First-principles data

Task: estimate the LDA result for ordered Sn0.3125Ge0.25Si0.4375 (space group Pm, #6).
Answer: ΔEf 0.14 eV atom⁻¹